Q: What does HSE give for Ca2Cu4Te3Se in Cm?
A: The length of lattice vector a is 16.11 Å, the unit cell dimension b is 4.324 Å, the unit cell dimension c is 7.488 Å, the mass density is 5.706 g/cm³, the average nearest-neighbor distance ⟨d_NN⟩ is 2.657 Å and the cell angle beta (conventional cell) is 117.4 °.

Q: What does HSE give for SnCd2Te3 in Pmn21?
A: The average volume per atom is 39.4 Å^3/atom.

Q: What does MACE-MPA-0 (machine-learned potential) give for B2 MnNi (+1.5% strain applied along the [111] axis)?
A: The E_strain is 2.456 meV atom⁻¹ and the σ (uniaxial, tension positive) is 4.070 GPa.

Task: estimate the LDA result for IrMn3Rh2Sn3Ti3 in Imm2 (remark: doubtful: it includes the strain energy of another functional's geometry).
Answer: enthalpy of mixing ΔH_mix from the F-43m end members TiMnRhSn and TiMnIrSn -0.806 meV atom⁻¹

Q: What does r²SCAN give for Pb4SSnTe4 in R-3m ((10-10) plane strained biaxially by +2%, remaining dimensions unchanged)?
A: The E_strain is 8.189 meV atom⁻¹ and the avg. in-plane stress (+ = tension) is 1.919 GPa.

Q: What does GGA-PBEsol give for gupeiite (Fe3Si) (-3.6% strain applied along the [110] axis)?
A: The lowest zone-center optical phonon frequency (negative if imaginary) is 263.4 cm-1.

Task: estimate the HSE result for AuRh5 in P4/mmm.
Answer: enthalpy of formation 0.09 eV atom⁻¹

Q: What does DD-r2SCANH give for LiTeO3F in C2/m?
A: The calculated band gap is 6.49 eV.

Q: What does GGA-PBEsol give for MoV8W in P-1?
A: The average volume per atom is 13.4 Å^3/atom.

Q: What does PET-OMAD-S (machine-learned potential) give for Ba2IN in R-3m?
A: The elastic constant C44 is 24.26 GPa, the Poisson's ratio (Hill) is 0.275, the aggregate compressional wave velocity V_P is 3.347 km s⁻¹, the shear sound speed (polycrystalline) is 1.864 km s⁻¹ and the Debye temperature (elastic) is 197.3 K.

Task: estimate the LDA result for zinc-blende MgSe in F-43m.
Answer: calculated band gap 2.56 eV
When it is measured, the band gap is 4.0 eV (zincblende).

Q: What does r²SCAN give for Ca2O3V in Immm?
A: The enthalpy of formation is -2.86 eV atom⁻¹.